With r2SCAN+rVV10, we obtain for the etch step (*CH2)SiF3 + HF(g) + NH3(g) → *CH3 + NH3(g) + SiF4(g) (HF breaking the last Si-C back bond, with NH3 as the proton's relay) on α-cristobalite SiO2(101) with 4.9 single silanols per nm² (1.63 nm² cell) (remark: not checked against measurements; a proton is already shared or passed in the adsorbed state) a pre-reaction coadsorption energy of the two molecules (negative values indicate binding) of -1.70 eV. With r2SCAN+rVV10, we obtain for the band of the Si-N stretch of NH2 bonded to Si (one mode per cell) at the reacting site after the step N-Hf(NH2)(NMe2)2* + NH3 → N-Hf(NH2)2(NMe2)* + HNMe2 (earlier: Hf(NMe2)4 binds at N-H and loses NMe2 as HNMe2, then NH3 replaces the grafted group's NMe2 with NH2, releasing HNMe2) on β-Si₃N₄(0001) with 6.0 NH₂/nm² and 6.0 NH/nm² (simulation cell of 1.5 nm²) (remark: such values missed their lab check in r2SCAN+rVV10; the product may have lower forms) a harmonic vibrational frequency of 869 cm-1 and a harmonic vibrational frequency upon H-to-D isotopic substitution of 832 cm-1. Calculations on a-In-Si-O (In:Si = 5:1) containing an H_i defect with HISS (remark: a learned potential made the glass; not checked against measurements; some of its traps are shallow in r2SCAN, and may ionise in a larger cell) yield a between-site standard deviation of EOH − E_hydride (charge state -1, OH adjacent to two trapped electrons) of 0.42 eV. With r2SCAN ΔSCF on r2SCAN+rVV10 geometries, we obtain for a Si atom (bonded to 3 C and Cl) of intact adsorbed SiMe3Cl on hydroxylated monoclinic HfO2(-111), with 2.3 terminal OH, 2.3 bridging OH and 2.3 H2O per nm² (coverage 0.76 per nm²) (remark: not checked against measurements) a ΔBE(Si 2p3/2) vs. Si bonded to 3 C and 1 Cl in Me3SiCl(g) of -0.37 eV, a ΔBE_initial(Si 2p3/2) vs. Si bonded to 3 C and Cl in gas-phase SiMe3Cl of 0.60 eV and a final-state (screening) part of the Si 2p3/2 shift relative to Si bonded to 3 C and Cl in gaseous SiMe3Cl of -0.97 eV. Calculations on an In atom (bonded to 5 O; 2.48 Å from the defect) at an O vacancy holding one H (charge -1; as H on metal; the missing O was bonded to 4 In; nearest metals In at 1.7 Å, In at 2.4 Å, In at 2.4 Å, In at 2.8 Å and Zn at 3.4 Å) in amorphous In-Zn oxide (In:Zn = 5:1) with HSE06 on r2SCAN geometries (remark: such values missed their lab check, which had only other elements; a learned potential made the glass; metals trap two of the electrons, and in HSE06 such forms are almost never as stable as charge +1) yield a ¹¹⁵In nuclear quadrupole coupling constant (C_Q) of 181 MHz. Calculations on adsorbed CN on CoAl(110) (mixed Al/Co termination, AlCl precoverage 6.6 nm⁻²) (A = 0.91 nm²) with rev-vdW-DF2 (remark: this method missed its lab check on clean surfaces; an adsorbed state may be short-lived) yield a formation energy referenced to gas-phase CH₄, NH₃ and H₂ of 1.88 eV and a weakening of adsorption relative to the clean surface (positive if weaker) of 0.25 eV. Calculations on one N atom replacing one O atom in amorphous In-Zn oxide (In:Zn atomic ratio 1:1) with DD-PBE0 (remark: a learned potential made the glass; not checked against measurements, and a related check on crystals missed; the sites that gave a value needn't be typical) yield a width (standard deviation) of the distribution over sites of V_O filling energies (from half a molecule of N₂, charge going from 0 to -1, EF = E_CBM) of 0.36 eV. Calculations on the aqueous cleavage of the Al-N bond of AlCl2(H2O)-NHAl(OH)2(H2O) (a cluster model of AlN) by HF2⁻ (3 further explicit waters, etchant at 1 mol/L, a path on which the metal first binds the new group) with ωB97M-V/SMD//B3LYP-D4 (remark: this method missed its lab check; the change with temperature is unreliable; the metal has fewer neighbors than in many solids, so may react far more easily than its film; the metal may hold too few waters; ωB97M-V's barriers on metals are below measured ones; forms with a further bridge, which can be much lower, were left out) yield a maximum Gibbs energy rise from the reactants or any minimum to a later transition state at 80 °C of 44.0 kJ mol⁻¹ and a decadic logarithm of the Eyring–Polanyi rate per bond in s⁻¹ at 80 °C with etchant at 1 mol dm⁻³ of 6.4. Calculations on the aqueous-phase reaction of H2O with GeH₂(GeH₃)-GeH₃ (Ge cluster model) that breaks the Ge-Ge bond (alternative direct route with no adduct rather than the lowest route found, in neat water with 6 additional explicit waters) with ωB97M-V/C-PCM//B3LYP-D4 (remark: this method missed its lab check; ωB97M-V's barriers for Ge and SiGe are far above those from measured etch rates) yield a maximum Gibbs energy rise from the reactants or any minimum to a later transition state at 25 °C of 190.9 kJ mol⁻¹. Calculations on initially unpassivated 4H-SiC(112̄0) with 11.2 nm⁻² adsorbed H (cell area 1.07 nm²) with r2SCAN+rVV10 (remark: this method missed its lab check on level shifts) yield a ΔE_vac vs. the unmodified surface (referenced to the potential deep in the slab) of -0.79 eV. Calculations on the reaction Hf(N(CH3)2)Cp(NH)* → Hf(N(CH3)2)(Cp)* + NH* on Hf/N-terminated HfN(100) with optB88-vdW//rev-vdW-DF2 (remark: this method puts whole depositions too far uphill) yield a reaction energy with each species adsorbed separately of 1.61 eV. Calculations on the reaction PH2C(CH3)3(g) → PHC(CH3)3* + H* (dissociative adsorption) at the two atoms of one dimer (bare As and bare As) on clean β2(2×4) reconstruction of GaAs(001) (for a top dimer in a 2.55 nm² periodic cell) with rev-vdW-DF2//r2SCAN+rVV10 (remark: r2SCAN+rVV10 missed its lab check on barriers) yield an apparent barrier referenced to separated reactants of 0.44 eV and a barrier for the back reaction out of an intermediate of 0.82 eV.